WC predicts that La2ScAlO6 in #123 has a computed band gap of 2.9 eV.

GGA-PBE predicts that BaAl4 in I4/mmm (+3% biaxial strain in the (001) plane) has a computed band gap of 0.0 eV.

r²SCAN predicts that YScTa2Ga4As4 in #21 (uniaxial [100] strain of +2%) has a computed band gap of 0.0 eV.

WC gives ZnAl in #221 a computed band gap of 0.0 eV.